Calculated properties

| crystal | symmetry | system | functional | remark | result |
|---|---|---|---|---|---|
| KNa2Sb | Fm-3m | - | DFT-r2SCAN | - | lattice thermal conductivity in its best direction at 300 K by the Boltzmann equation in r2SCAN 1.25 W/(m K) |
| hexagonal barium monoaluminate | P63 | - | DFT-r2SCAN | - | lattice thermal conductivity in its best direction at 300 K by the Boltzmann equation in r2SCAN 2.25 W/(m K) |
| AgMg2InSe4 | Pmn21 | temperature: 300 | DFT-r2SCAN | - | lattice thermal conductivity in its best direction at 300 K by the Boltzmann equation in r2SCAN 1.87 W/(m K); mean lattice thermal conductivity with one isotope of each element at 300 K by the Boltzmann equation in r2SCAN 1.80 W/(m K); share of the heat-carrying phonons' scattering that is by four-phonon collisions in r2SCAN at 300 K 25.4 %; free path beyond which half of the heat is carried at 300 K by the Boltzmann equation in r2SCAN 58.8 nm; lattice thermal conductivity along a at 300 K by the Boltzmann equation in r2SCAN 1.87 W/(m K); lattice thermal conductivity along b at 300 K by the Boltzmann equation in r2SCAN 1.68 W/(m K) |
| Ag2MgGeS4 | I-4 | - | DFT-r2SCAN | - | lattice thermal conductivity in its best direction at 300 K by the Boltzmann equation in r2SCAN 0.70 W/(m K) |
| AgCu2AsTe4 | I-4 | temperature: 300 | r2SCAN+rVV10 | without scattering by electrons; metallic, and in good metals electrons carry most of the heat; the lattice part leaves out scattering by electrons, so may be too high | lattice thermal conductivity in its best direction at 300 K by the Boltzmann equation in r2SCAN 2.23 W/(m K); mean lattice thermal conductivity with one isotope of each element at 300 K by the Boltzmann equation in r2SCAN 2.11 W/(m K); lattice thermal conductivity along a at 300 K by the Boltzmann equation in r2SCAN 2.23 W/(m K); lattice thermal conductivity along b at 300 K by the Boltzmann equation in r2SCAN 2.23 W/(m K); lattice thermal conductivity along c at 300 K by the Boltzmann equation in r2SCAN 1.84 W/(m K) |
| ordered AlSb0.5P0.5 | I-42d | - | DFT-r2SCAN | - | lattice thermal conductivity in its best direction at 300 K by the Boltzmann equation in r2SCAN 32.11 W/(m K) |
| defect chalcopyrite cadmium selenogallate | - | - | DFT-r2SCAN | - | lattice thermal conductivity in its best direction at 300 K by the Boltzmann equation in r2SCAN 5.35 W/(m K) |
| Mo2SeS3 | P21/m | temperature: 300 | r2SCAN+rVV10 | - | lattice thermal conductivity in its best direction at 300 K by the Boltzmann equation in r2SCAN 67.87 W/(m K); mean lattice thermal conductivity with one isotope of each element at 300 K by the Boltzmann equation in r2SCAN 45.80 W/(m K); share of the heat-carrying phonons' scattering that is by four-phonon collisions at 300 K by the Boltzmann equation in r2SCAN 1.8 %; free path beyond which half of the heat is carried at 300 K by the Boltzmann equation in r2SCAN 147.6 nm; lattice thermal conductivity along a at 300 K by the Boltzmann equation in r2SCAN 51.36 W/(m K); lattice thermal conductivity along b at 300 K by the Boltzmann equation in r2SCAN 67.87 W/(m K) |
| BaSnS3 | Pnma | - | r2SCAN+rVV10 | - | lattice thermal conductivity in its best direction at 300 K by the Boltzmann equation in r2SCAN 3.84 W/(m K) |
| SrSnI4 | C2/m | - | r2SCAN+rVV10 | - | lattice thermal conductivity in its best direction at 300 K by the Boltzmann equation in r2SCAN 0.94 W/(m K) |
| Ca2ZnSe2S | Cmc21 | - | DFT-r2SCAN | - | lattice thermal conductivity in its best direction at 300 K by the Boltzmann equation in r2SCAN 2.23 W/(m K) |
| LiScO2 (lithium scandium oxide) | R-3m | - | DFT-r2SCAN | - | lattice thermal conductivity in its best direction at 300 K by the Boltzmann equation in r2SCAN 6.03 W/(m K) |